{"compound": "one Ar atom on free-standing monolayer h-BN with a six-atom hole (one ring) whose 6 rim atoms each carry one H", "system": "at the saddle point for passage through the sheet", "method": "r2SCAN+rVV10", "remark": "within the noise", "imaginary frequency ν_i of the reaction-coordinate mode (fixed membrane) [cm-1]": 79}
{"compound": "ordered Hf0.5Zr0.5O2", "space_group": "Pc", "system": "N_O center, polar orthorhombic phase, Hf and Zr in alternate (001) planes, charge +3, on the O site with 2 Zr at 2.04 to 2.16 Å and 1 Hf at 2.13 Å, atom: N with 2 O at 1.45 to 1.46 Å, 1 Zr at 2.18 Å and 2 Hf at 2.19 to 2.78 Å, part of the defect", "method": "PBEsol ΔSCF on r2SCAN geometries", "remark": "such values missed their lab check", "N 1s core-level binding energy shift relative to substitutional N on the O site in charge state -1 [eV]": 5.99}
{"compound": "aqueous-phase [Zr(C3H2O4)2(H2O)4]", "system": "square antiprismatic, singlet, ligand bound by 4 carboxyl O; ligand, in any protonation state: malonate", "method": "B3LYP-D4/C-PCM with no outer waters", "maximum harmonic vibrational wavenumber [cm-1]": 3828}
{"compound": "CuAl", "space_group": "C2/m", "system": "Co_Cu center, Cu(4i) site with d_NN = 2.49 Å (to Al), cell angle β = 125°", "method": "PBEsol", "remark": "not checked against measurements", "formation energy relative to the most stable Co site in the extreme Cu-rich limit, where a native defect has zero formation energy [eV]": 0.04, "formation energy relative to the most stable Co site in the extreme Al-rich limit, where a native defect has zero formation energy [eV]": 0.04, "formation energy relative to the most stable Co site, at the midpoint of the chemical potential range [eV]": 0.04}
{"compound": "a-TiO2 slab with 4.1 surface OH per nm²", "system": "reaction [C4H9S]* + TiCl4 → Cl* + [C4H9S]TiCl3 at a full inhibitor layer of butanethiol (bound by BuSH + OH* → C4H9S* + H2O; 2.7 per nm²), 1.46 nm² supercell", "method": "HSE06-D3(BJ)//r2SCAN+rVV10", "remark": "not checked against measurements; in the adsorbed product the ligand only bridges to the surface; one patch of a glass that a learned potential made", "E(adsorbed products) − E(separated reactants) [eV]": -1.30}
{"compound": "In-Zn-O in the amorphous phase (In:Zn at. ratio 5:1)", "system": "O atom (bonded to 3 In and 1 Zn at 2.03 to 2.21 Å), defect-free quenched configuration #2", "method": "LAK on r2SCAN geometries", "remark": "such values missed their lab check; a learned potential made the glass", "oxygen-17 quadrupolar coupling C_Q [MHz]": -1.65}
{"compound": "underdense amorphous InGaZnO4 of density 5.24 g/cm³", "system": "O atom (bonded to 2 In and 1 Zn; 3.50 Å from the defect) at an O vacancy holding two H (charge 0; as two H on metals; the missing O was bonded to 2 In and 2 Zn; nearest metals In at 1.9 Å, In at 2.2 Å, Zn at 2.3 Å, Zn at 2.3 Å and Ga at 3.4 Å)", "method": "HSE06 on r2SCAN geometries", "remark": "such values missed their lab check; a learned potential made the glass", "oxygen-17 quadrupolar coupling C_Q [MHz]": 5.50}
{"compound": "interstitial O in amorphous In-Ga-Zn oxide (In:Ga:Zn = 2:1:1)", "system": "at a site where it rests at charge 0 as a peroxide ion, with O bonded to In at 2.18 Å, Ga at 2.19 Å, In at 2.24 Å, and O bonded to In at 2.11 Å, Fermi level at the conduction band minimum, against ½O2", "method": "HSE06 (relaxed in HSE06)", "remark": "a learned potential made the glass; not checked against measurements, and a related check on crystals missed; one site in one model", "charged-state formation energy (q = 0) [eV]": 0.86, "charged-state formation energy (q = -2) [eV]": -0.80}
{"compound": "gas-phase dissociative ionization e⁻ + BMe2(OiPr) → BMe(OiPr) + CH3⁺ + 2 e⁻", "method": "CCSD(T)//ωB97X-D3(BJ)", "remark": "not checked against measurements", "thermochemical reaction threshold ΔE(0 K) [eV]": 14.14}
{"compound": "La,Sc-codoped t-HfO2 (P42/nmc) with 6.25% La and 6.25% Sc on the cation sublattice and 3.12% of O sites vacant for charge compensation", "system": "σ = 0, single SQS configuration, Hf28La2Sc2O62", "method": "LDA", "remark": "not checked against measurements; the tetragonal cell is distorted, and is tetragonal only on average", "pseudocubic lattice parameter, shortest axis [Å]": 5.037, "intermediate pseudo-cubic cell parameter [Å]": 5.046, "pseudocubic long-axis length [Å]": 5.105}
{"compound": "wurtzite GaN with 8.33% Gd on the cation sublattice", "system": "σ = 0, single SQS configuration, Ga44Gd4N48", "method": "LDA", "remark": "not checked against measurements", "k_t² [%]": 3.3}
{"compound": "H/Si(001)-(2×1) (fully covered apart from the reacting sites)", "system": "band of the Ge-O stretch of OH bonded to Ge (one mode per cell) at the reacting site after the step H2O(g) → OH* + H* (at the two atoms of one dimer (bare Ge and bare Ge)), cell area 2.4 nm²", "method": "r2SCAN+rVV10", "remark": "the product may have lower forms", "average length of the bonds undergoing the stretching vibration [Å]": 1.807, "longitudinal Cartesian force constant between the bonded atoms [eV/Å²]": 18.6}
{"compound": "diamond (Fd-3m) with N on 0.781% of the C sites (1.4×10²¹ cm⁻³)", "system": "periodic array of neutral dopants, at the undoped r2SCAN lattice, site symmetry 3m, no spin-orbit coupling", "method": "HSE06 on r2SCAN geometries", "remark": "not checked against measurements", "calculated mean energy of the majority-spin N p level in the gap (above the valence band edge) [eV]": 2.39, "calculated bottom of the majority-spin N p level in the gap (above the valence band edge) [eV]": 2.14, "calculated top of the majority-spin N p level in the gap (above the valence band edge) [eV]": 2.55, "in-gap N p-level filling (majority spin) [%]": 100, "share on N of the majority-spin N p level in the gap [%]": 27}
{"compound": "bare Cu(111) surface", "system": "reaction CH3O3S* → CH3O2S* + O* at a full inhibitor layer of methanesulfonic acid (bound by MeSO3H → CH3SO3* + ½ H2; 5.4 per nm²), 1.48 nm² supercell", "method": "transition-state theory on r2SCAN+rVV10", "remark": "this method missed its lab check on layers' densities and losses; other bonds change too; the initial surface has a lower form", "forward Arrhenius activation energy at 250 °C [eV]": 1.63, "decadic logarithm of the prefactor k_0 (in s⁻¹) for the forward step at 250 °C": 13.4, "log10 of the forward rate constant in s⁻¹ at 250 °C": -2.4, "log10 of the one-way (forward) rate per site in s⁻¹ at 250 °C, with no reverse reaction": -2.4}
{"compound": "wurtzite AlN with 8.33% Ca and 8.33% Zr on the cation sublattice", "system": "(0001) growth plane, +1% biaxial strain, one quasi-random Al40Ca4Zr4N48 simulation cell, free of domain walls", "method": "r2SCAN+rVV10", "remark": "not checked against measurements", "e33 piezoelectric coefficient [C/m2]": 1.97, "e31 piezoelectric coefficient [C/m2]": -0.60, "e15 piezoelectric coefficient [C/m2]": -0.29, "piezoelectric modulus e31,f of a laterally clamped film [C/m2]": -1.45}
{"compound": "clean m-ZrO2(-111)", "system": "C atom (bonded to 2 O and C, and to O of the surface) of intact adsorbed acetic acid, surface coverage 0.75 nm⁻²", "method": "r2SCAN ΔSCF on r2SCAN+rVV10 geometries", "remark": "not checked against measurements; at best metastable, as a reacted form is lower", "ΔBE(C 1s) vs. C bonded to 2 O and C in AcOH(g) [eV]": -0.81, "initial-state C 1s CLS vs. C with 2 O and one C as nearest neighbors in AcOH vapor [eV]": 1.33, "relaxation contribution to the C 1s chemical shift, referenced to carbon bonded to 2 O and one C in the free AcOH molecule [eV]": -2.14}
{"compound": "gaseous MoBr⁺", "system": "quintet, cation of: molybdenum monobromide", "method": "ωB97X-D3(BJ)", "internuclear separation R(Mo–Br) [Å]": 2.351}
{"compound": "Y (single atom) / free-standing 1L h-BN with tetravacancy (1 B + 3 adjacent atoms missing)", "method": "HSE06+rVV10 on r2SCAN+rVV10 geometries", "remark": "not checked against measurements; leaving the opening costs more", "penetration barrier through the sheet from the landing site [eV]": 0.03}
{"compound": "bare Ru(0001) vs. methylated a-SiO2 as a SiOCH model (2.8 nm⁻² Si-CH3, 1.4 nm⁻² OH)", "system": "initial uptake of tricarbonyl(2,3-dimethylbutadiene)ruthenium after the inhibitor (dimethylamino)trimethylsilane (100 Pa; a layer with a one-molecule gap in each cell wherever it stays, which leaves SiOCH with none), under 10 Pa of precursor", "method": "transition-state theory on r2SCAN+rVV10 (no better than guessing on published processes)", "remark": "this method missed its lab check on sticking probabilities; first steps on ideal surfaces, not a film's selectivity; one patch of a glass that a learned potential made; the slab may have a lower form; this approach missed its lab check on selectivity; uptake on Ru(0001) may be too high; uptake on SiOCH may be too low", "log10 of the uptake rate ratio of Ru(0001) to SiOCH at 150 °C": 13.3}
{"compound": "gas-phase reaction WOCl4 → WOCl3 + Cl", "method": "CCSD(T)//PBE0-D3(BJ)", "reaction enthalpy at 298 K [kJ mol⁻¹]": 275.6}
{"compound": "BPSG oxide with atomic ratios B/Si = 3/14 and P/Si = 2/14 (simulation cell Si28B6P4O75)", "system": "reaction B-O + HF → B-F + H-O of one molecule with one B-O bond, for cleavage of one typical 1.36 Å bond between the B under attack (bound to 3 O) and the departing O (bound to 1 B and 1 Si, bond angle 124°)", "method": "r2SCAN+rVV10", "remark": "this method missed its lab check on reaction energies; the glass is a bond-switching model; the attacked bond doesn't fully break", "reaction free energy ΔG (T = 25 °C, p = 1 bar for each gas) [eV]": 0.18, "reaction free energy ΔG (T = 400 °C, p = 1 bar for each gas) [eV]": 0.73, "reaction free energy ΔG (T = 900 °C, p = 1 bar for each gas) [eV]": 1.43}
{"compound": "KAu3Sn3", "space_group": "Pmmn", "system": "r2SCAN-relaxed structure, a < b < c", "method": "LAK + Boltzmann transport with a constant mean free path", "remark": "not checked against measurements", "orbital contribution to the transverse MR ratio (3-axis avg., B·λ = 100 T·nm) [%]": 2.8, "orbital contribution to the transverse MR ratio (3-axis avg., B·λ = 1000 T·nm) [%]": 60, "longitudinal orbital MR (three-axis average, field × mean free path = 100 T nm) [%]": 1.5, "longitudinal orbital MR (three-axis average, field × mean free path = 1000 T nm) [%]": 26}
{"compound": "5-atom Cu cluster on bare bixbyite In2O3(111)", "system": "most stable configuration found, no reaction with the surface", "method": "r2SCAN+rVV10", "remark": "this method missed its lab check; rests on an intact structure that is metastable against reacting with the surface", "splitting energy into 3-atom + 2-atom adsorbed clusters [eV]": 0.78}
{"compound": "isolated neutral He–Os diatomic system", "system": "lowest-energy state found, with respect to the isolated atoms", "method": "scalar-relativistic PBE0", "remark": "not checked against measurements", "V(r = 0.1 Å) [eV]": 9337.8, "V(r = 0.125 Å) [eV]": 6375.8, "V(r = 0.15 Å) [eV]": 4548.6, "V(r = 0.2 Å) [eV]": 2517.3, "V(r = 0.25 Å) [eV]": 1530.0, "V(r = 0.3 Å) [eV]": 1001.5}